First-principles data

At the r2SCAN-D4/SMD//B3LYP-D4 level, the aqueous oxidation of the Si-H bond of Si(SiH3)3-H (a cluster model of silicon) by H2O2 with HF (3 further explicit waters, etchant at 1 mol/L, its parts already together, one-step oxidation) (remark: this method missed its lab check; the change with temperature is unreliable; another saddle is lower in this method) shows a log10 of the Eyring rate constant per bond (s⁻¹) at 80 °C and 1 M preassociated etchant of -3.8.